Computed values

MACE-MPA-0 (machine-learned potential) gives SnCo₂Sc (P4/mmm, No. 123) an elastic stiffness constant C44 of 54.78 GPa, a Hill-averaged Poisson ratio of 0.297, a longitudinal sound speed in the polycrystalline material of 4.935 km/s, a transverse wave speed c_T in a polycrystalline solid of 2.651 km/s and a Debye temperature from elastic constants of 358.2 K.
r2SCAN+SOC gives Rh₃RuHf₄ (I4/mmm, No. 139) a N(E) within ~0.4 eV of E_F of 0.727 states/eV per atom.
r²SCAN gives Snᵢ⁰ in Sn₂Rh₂Cu (Pmma, No. 51) (30-atom cell) a greatest distance moved by any host atom of 2.663 angstrom.
TM gives MgAg2GeO4 (I-4) (remark: doubtful: the gap is so narrow that the bands may be inverted) a direction-averaged hole mass m_h (harmonic mean) of 2.555 mₑ.
PBEsol gives Cu₂ScMg (P6₃/mmc, No. 194) a formation energy of -0.18 eV/atom.
r²SCAN gives the (112̄0) surface plane of Ni₄MgP₂ (R3̄m, No. 166) (9.4 Å film) a specific surface energy of 1.53 J/m2.
HSE06+D3(BJ) gives Pt_Sn in SnZrS₂Se₂ (C2/m, No. 12) (1 in 6) a calculated widest DOS gap near the Fermi level E_F of 0.567 eV and a calculated highest occupied to lowest unoccupied eigenvalue gap of 0.567 eV.
HSE06 gives Cd_Li in lithium manganese dioxide (LiMnO₂) (Fddd, No. 70) (1 in 8) an a-axis lattice constant of 8.167 angstrom, a b lattice parameter of 8.189 angstrom, a cell length c of 9.232 angstrom, an average of the 6 shortest interatomic distances from the doping site of 2.257 angstrom and a relative change in volume per atom of 4.797 %.
HSE06 predicts that the (100) surface of Sr2CuFeO3S (P4/nmm) (5.8 Å film) (remark: doubtful: a reported test of magnetic order or of stability may not show what is said of it) has a calculated energy gap of 0.82 eV.
LDA gives v_Sc⁰ in NiScMg (P4/mmm, No. 123) (24-atom cell) a N(E) within ~0.4 eV of E_F of 0.644 states/eV per atom.
r²SCAN gives the (112̄0) surface plane of RuMoNbC (P6̄m2, No. 187) (6.0 Å film) a work function φ of 4.04 eV.
r2SCAN-L predicts that In₂SiS₂Se (P1̄, No. 2) has a direction-averaged hole mass m_h (harmonic mean) of 0.855 mₑ.
r²SCAN gives InNi₂La₂ (P4/mbm, No. 127) a formation energy of -0.46 eV/atom.
rMS-RPBEl gives the (010) surface plane of Pt₄Ca₃Si₂ (C2/m, No. 12) (4.2 Å film) a work function φ of 3.20 eV.
LDA gives B₅P₂AsBiSb (P1, No. 1) (remark: doubtful: it includes the strain energy of another functional's geometry) a mixing enthalpy with respect to P1 B₅P₂AsSb₂ and P1 B₅P₂AsBi₂ of 0.608 meV/atom.
HISS gives Pb substituting for Zn in ilmenite-type ZnGeO3 (R-3) (1 in 8) a calculated widest DOS gap near the Fermi level E_F of 3.355 eV and a calculated highest occupied to lowest unoccupied eigenvalue gap of 3.355 eV.
PBEsol predicts that Zr_Ti in AgNi₂Ti₂ (P4/mbm, No. 127) (1 in 12) has a ΔE_sub of -0.05 eV.
PBEsol+DMFT gives P substituting for Se (6-fold site) in SrCaMnSe3 (Cmcm) (1 in 18) (remark: not the ground state) a largest long-lived d-shell local moment in the paramagnetic state of 4.734 Bohr magnetons and a largest instantaneous d-shell moment m_inst of 4.762 Bohr magnetons.
BLYP predicts that the (010) surface plane of Sn₄OF₆ (P2₁2₁2₁, No. 19) (10.7 Å film) has an ionization potential of 5.51 eV.
r2SCAN+rVV10 gives a neutral P-on-Mn antisite in BaMnP2O7 (P-1) (44-atom cell, from the pure elements) a formation energy E_f of 4.56 eV.
PBEsol gives the (0001) surface plane of Ru₃Ta (R3̄m, No. 166) (15.4 Å film) a calculated energy gap of 0.00 eV.
r2SCAN+SOC gives In₂ZnSc (Cmcm, No. 63) a N(E) within ~0.4 eV of E_F of 0.399 states/eV per atom.
r²SCAN gives S_As (next to 1 As) in AlInAs₂ (Amm2, No. 38) (1 in 18) a N(E) within ~0.4 eV of E_F of 0.316 states/eV per atom.
PBEsol predicts that the (110) surface plane of AgPtLa₂Mg₄ (Amm2, No. 38) (9.7 Å film) has a specific surface energy of 1.21 J/m2.
r²SCAN predicts that Al₄NiSc (P2₁/m, No. 11) has a minimum interatomic distance of 2.302 angstrom.
HSE06 predicts that a neutral V vacancy in Ta3TiVC5 (R3m) (40-atom cell, from the pure elements) (remark: doubtful: it includes the strain energy of another functional's geometry) has a formation energy E_f of 4.84 eV.
WC predicts that the (001) surface plane of MnMo₅Nb₆ (Immm, No. 71) (20.2 Å film) has a N(E) within ~0.2 eV of E_F of 0.740 states/eV per atom.
HISS predicts that a vanadium-for-Mo substitution in α-molybdic anhydride (Pnma, No. 62) (12.5% V) (remark: doubtful) has a calculated widest DOS gap near the Fermi level E_F of 1.018 eV, a net spin magnetic moment per cell of 1 Bohr magnetons and a highest spin moment of any atom of 0.732 Bohr magnetons. Measurements on undoped MoO3 (Pnma) find a band gap of 2.9 eV (direct).
r²SCAN gives the (001) surface of Sc3Te2Se2 (C2/m) (13.6 Å film) a ⟨d_NN⟩ of 2.748 angstrom, a vertical distance between the film's topmost and bottommost nuclei of 12.25 angstrom and a minimum interatomic distance of 2.617 angstrom.
PBEsol gives the (101̄0) surface plane of strontium nickelate (SrNiO₃) (P6₃mc, No. 186) (18.5 Å film) an ionization potential of 4.14 eV.
r²SCAN gives La_Sr in CuSrAs (I4₁md, No. 109) (1 in 10) a ΔE_sub of -0.42 eV.
PBEsol predicts that the (100) surface plane of Co₃Ta (I4/mmm, No. 139) (3.6 Å film) has a work function φ of 4.30 eV.